DFT results

Q: What does rSCAN give for LiRhPtBi [F-43m] (at 9 GPa) (remark: doubtful: the average over energy may be far from the value at the Fermi level itself, and can even change the other way)?
A: The average DOS within approximately ±0.2 eV of the Fermi level is 0.819 states/eV per atom.

Q: What does PBEsol give for Ga₄As₃Bi [Pmm2] (at a pressure of 8 GPa)?
A: The average DOS within approximately ±0.2 eV of the Fermi level is 0.014 states/eV per atom.

Task: estimate the r²SCAN result for Ti₅RuAlC₃ [R3m] (+2% axial strain in the [0001] direction).
Answer: average DOS within approximately ±0.2 eV of the Fermi level 0.439 states/eV per atom, energy difference ΔE with respect to the unstrained lattice 4.738 meV per atom and uniaxial stress (+ tensile, − compressive) 5.937 GPa

Task: estimate the LDA (VWN) result for CrMoN2 [P63/mmc].
Answer: average DOS within approximately ±0.2 eV of the Fermi level 0.609 states/eV per atom

Task: estimate the PBE result for fcc calcium metal [Fm3̄m].
Answer: average DOS within approximately ±0.2 eV of the Fermi level 1.265 states/eV per atom

Task: estimate the PBEsol result for CaHfNP [R3m].
Answer: average DOS within approximately ±0.2 eV of the Fermi level 0.161 states/eV per atom and avg. Fermi velocity v_F 5.676 10⁵ m/s

Q: What does revPBE give for FeB-type TiSi [Pnma]?
A: The average DOS within approximately ±0.2 eV of the Fermi level is 0.309 states/eV per atom.

Q: What does GFN1-xTB (tight binding) give for SnSi₃CGe₃ [Pmm2] (under biaxial strain of -1.2% in the (001) plane)?
A: The average DOS within approximately ±0.2 eV of the Fermi level is 0.117 states/eV per atom, the energy difference ΔE with respect to the unstrained lattice is 2.464 meV per atom and the mean in-plane stress (negative in compression) is -1.625 GPa.

Q: What does LDA give for TiSnSe₄ [P2/m]?
A: The average DOS within approximately ±0.2 eV of the Fermi level is 0.314 states/eV per atom.

Q: What does PBE give for CdMnTe₂ [P3̄m1] (remark: not the ground state)?
A: The average DOS within approximately ±0.2 eV of the Fermi level is 0.307 states/eV per atom, the avg. Fermi velocity v_F is 3.630 10⁵ m/s, the spin polarization P close to the Fermi level is 12.17 % and the maximum local spin moment is 4.207 Bohr magnetons.

Task: estimate the r²SCAN result for AgGaTe2 [P4/mmm] (at 1 GPa).
Answer: average DOS within approximately ±0.2 eV of the Fermi level 0.441 states/eV per atom and avg. Fermi velocity v_F 8.408 10⁵ m/s

Q: What does PBEsol give for Pt2Si [P63/mmc] (at 20 GPa)?
A: The average DOS within approximately ±0.2 eV of the Fermi level is 0.458 states/eV per atom.